Simulation summary

transition state for conversion of ReCl5 and CH3OH into Re(CH3O)Cl4 and HCl by homogeneous vapor-phase protonolysis, triplet pathway | ωB97X-D3(BJ) | Re-Cl distance (breaking bond) 2.54 Å | Re-Cl Mayer bond order (breaking bond) 0.51 | H-O distance (breaking bond) 1.39 Å | H-O Mayer bond order (breaking bond) 0.24 | Re-O distance (forming bond) 1.95 Å | Re-O Mayer bond order (forming bond) 0.84